Within DFT-r2SCAN, Ta2GaC [R-3m] is found to have a theoretical density of 12.82 g/cc, a mean nearest-neighbour (NN) spacing of 2.336 angstrom, a length of lattice vector a of 3.121 angstrom, a unit cell dimension c of 20.43 angstrom and a ⟨dNN⟩ (Ta site, 3-fold coordination) of 2.167 angstrom. In the lab, Ta2GaC (P63/mmc) shows a density of 13.05 g/cm³ (theoretical density from lattice parameters).

HfPdMnGa [F-43m] was studied in DFT-r2SCAN, where its theoretical density equals 11.38 g/cc, its mean nearest-neighbour (NN) spacing equals 2.688 angstrom, its length of lattice vector a equals 6.207 angstrom and its ⟨dNN⟩ (Mn site, 8-fold coordination) equals 2.688 angstrom.

Within r2SCAN+D3(BJ), C18H10Te2 [P21/c] is found to have a theoretical density of 2.325 g/cc, a mean nearest-neighbour (NN) spacing of 1.232 angstrom, a length of lattice vector a of 8.539 angstrom, a b-axis lattice constant of 6.495 angstrom, a unit cell dimension c of 14.22 angstrom and a conventional unit cell angle β of 119.3 deg.

KInC2O6 [R-3] was studied in DFT-r2SCAN, where its theoretical density equals 3.443 g/cc, its mean nearest-neighbour (NN) spacing equals 1.519 angstrom, its length of lattice vector a equals 4.977 angstrom, its unit cell dimension c equals 18.47 angstrom and its ⟨dNN⟩ (In site, 6-fold coordination) equals 2.158 angstrom.

Within DFT-HSE06, ordered PbMo0.5W0.5O4 [I-4] is found to have a theoretical density of 7.478 g/cc, a mean nearest-neighbour (NN) spacing of 1.918 angstrom, a length of lattice vector a of 5.486 angstrom, a unit cell dimension c of 12.13 angstrom and a ⟨dNN⟩ (Pb site, 8-fold coordination) of 2.647 angstrom. Experimentally, PbMo0.5W0.5O4 (alloy, tungstenian wulfenite (chillagite), I41/a) has a density of 7.5 g/cm³ (single crystal, natural mineral, specific gravity, W:Mo about 1:1).

Within DFT-r2SCAN, ordered AgGaS0.5Te1.5 [P1] (P1 ordering, 58% unlike pairs) is found to have a theoretical density of 5.642 g/cc, a mean nearest-neighbour (NN) spacing of 2.487 angstrom, a length of lattice vector a of 7.424 angstrom, a b-axis lattice constant of 7.510 angstrom and a unit cell dimension c of 8.647 angstrom.

Ag7Ni2 [Fmmm] was studied in DFT-r2SCAN, where its theoretical density equals 10.23 g/cc, its mean nearest-neighbour (NN) spacing equals 2.687 angstrom, its length of lattice vector a equals 3.978 angstrom, its b-axis lattice constant equals 11.82 angstrom, its unit cell dimension c equals 12.05 angstrom and its minimum distance from Ag to any other atom equals 2.648 angstrom.

Within DFT-r2SCAN, K4CuP2 [R-3m] is found to have a theoretical density of 2.013 g/cc, a mean nearest-neighbour (NN) spacing of 2.822 angstrom, a length of lattice vector a of 5.541 angstrom, a unit cell dimension c of 26.23 angstrom and a ⟨dNN⟩ (Cu site, 2-fold coordination) of 2.149 angstrom.

Within DFT-HSE06, GaAl2Sb3 [P3m1] (P3m1 ordering, 33% unlike pairs) is found to have a theoretical density of 4.635 g/cc, a mean nearest-neighbour (NN) spacing of 2.664 angstrom, a length of lattice vector a of 4.342 angstrom and a unit cell dimension c of 21.46 angstrom.

Ta4Si3P [R-3m] was studied in DFT-r2SCAN, where its theoretical density equals 10.43 g/cc, its mean nearest-neighbour (NN) spacing equals 2.518 angstrom, its length of lattice vector a equals 3.608 angstrom, its unit cell dimension c equals 35.54 angstrom and its ⟨dNN⟩ (Si site, 6-fold coordination) equals 2.590 angstrom.

Pd6Ni [C2/m] was studied in DFT-r2SCAN, where its theoretical density equals 11.41 g/cc, its mean nearest-neighbour (NN) spacing equals 2.691 angstrom, its length of lattice vector a equals 8.636 angstrom, its b-axis lattice constant equals 3.891 angstrom, its unit cell dimension c equals 6.093 angstrom and its conventional unit cell angle β equals 97.64 deg.

Within r2SCAN+D3(BJ), ordered PtTaS0.5Se3.5 [P3m1] is found to have a theoretical density of 8.433 g/cc, a mean nearest-neighbour (NN) spacing of 2.531 angstrom, a length of lattice vector a of 3.589 angstrom, a unit cell dimension c of 23.60 angstrom and a ⟨dNN⟩ (Pt site, 6-fold coordination) of 2.487 angstrom.

Hf3GeO8 [I-42m] was studied in DFT-HSE06, where its theoretical density equals 9.439 g/cc, its mean nearest-neighbour (NN) spacing equals 1.936 angstrom, its length of lattice vector a equals 4.984 angstrom, its unit cell dimension c equals 10.43 angstrom and its ⟨dNN⟩ (Ge site, 4-fold coordination) equals 1.772 angstrom.

Within DFT-r2SCAN, AgBiTe [C2/c] is found to have a theoretical density of 8.087 g/cc, a mean nearest-neighbour (NN) spacing of 2.810 angstrom, a length of lattice vector a of 12.20 angstrom, a b-axis lattice constant of 4.737 angstrom, a unit cell dimension c of 13.03 angstrom and a conventional unit cell angle β of 104.2 deg.

ordered WAl0.5In0.5S4 [C2/m] (C2/m ordering, 100% unlike pairs) was studied in DFT-HSE06, where its theoretical density equals 5.210 g/cc, its mean nearest-neighbour (NN) spacing equals 2.343 angstrom, its length of lattice vector a equals 15.61 angstrom, its b-axis lattice constant equals 6.853 angstrom, its unit cell dimension c equals 11.51 angstrom and its conventional unit cell angle β equals 127.5 deg.

Within DFT-r2SCAN, ordered Al0.5Ga0.5Br3 [Fm-3m] is found to have a theoretical density of 3.667 g/cc, a mean nearest-neighbour (NN) spacing of 2.518 angstrom, a length of lattice vector a of 10.14 angstrom and a ⟨dNN⟩ (Al site, 6-fold coordination) of 2.512 angstrom.

Within DFT-r2SCAN, Pb2ZnTcO6 [I4/m] is found to have a theoretical density of 8.962 g/cc, a mean nearest-neighbour (NN) spacing of 2.063 angstrom, a length of lattice vector a of 5.535 angstrom, a unit cell dimension c of 8.149 angstrom and a ⟨dNN⟩ (Tc site, 6-fold coordination) of 1.914 angstrom.

Within DFT-PBEsol, LuF3 [Pm-3m] (+1.2% uniaxial strain along [001]) is found to have a theoretical density of 4.907 g/cc, a mean nearest-neighbour (NN) spacing of 2.139 angstrom, a distance from fluorine to the closest atom in its first coordination shell of 2.132 angstrom, a maximum distance from F to its first-shell neighbors of 2.159 angstrom and a strain averaged over the two transverse directions of -0.052 %. As measured, unstrained LuF3 (Pnma) has a density of 8.44 g/cm³.

CoIrAl [F-43m] was studied in DFT-r2SCAN, where its theoretical density equals 9.653 g/cc, its mean nearest-neighbour (NN) spacing equals 2.495 angstrom, its length of lattice vector a equals 5.763 angstrom and its ⟨dNN⟩ (Ir site, 8-fold coordination) equals 2.495 angstrom.

HfCrNb2C4 [C2/m] was studied in DFT-PBEsol, where its theoretical density equals 8.971 g/cc, its mean nearest-neighbour (NN) spacing equals 2.167 angstrom, its length of lattice vector a equals 10.28 angstrom, its b-axis lattice constant equals 3.143 angstrom, its unit cell dimension c equals 5.399 angstrom and its conventional unit cell angle β equals 99.68 deg.

Within DFT-PBEsol, Ba2HfBiO6 [C2/m] is found to have a theoretical density of 8.133 g/cc, a mean nearest-neighbour (NN) spacing of 2.217 angstrom, a length of lattice vector a of 10.42 angstrom, a b-axis lattice constant of 6.017 angstrom, a unit cell dimension c of 6.060 angstrom and a conventional unit cell angle β of 125.4 deg.

NaIF [I4/mmm] was studied in DFT-HSE06, where its theoretical density equals 3.833 g/cc, its mean nearest-neighbour (NN) spacing equals 2.340 angstrom, its length of lattice vector a equals 3.825 angstrom, its unit cell dimension c equals 20.00 angstrom and its I-site bond distance averaged over the first neighbor shell equals 2.636 angstrom.

Within DFT-r2SCAN, ordered Cs0.25Li0.75TaS3 [Im-3] is found to have a theoretical density of 5.256 g/cc, a mean nearest-neighbour (NN) spacing of 2.500 angstrom, a length of lattice vector a of 9.274 angstrom and a ⟨dNN⟩ (S site, 3-fold coordination) of 2.464 angstrom.

Within DFT-r2SCAN, Y3ScO6 [R3] is found to have a theoretical density of 4.924 g/cc, a mean nearest-neighbour (NN) spacing of 2.166 angstrom, a length of lattice vector a of 5.673 angstrom, a unit cell dimension c of 14.80 angstrom and a ⟨dNN⟩ (Sc site, 6-fold coordination) of 2.148 angstrom.